When CuCdVO4 in Cmcm is calculated with PBE+U, the highest spin magnetic moment among all atomic sites is 0.000 μB.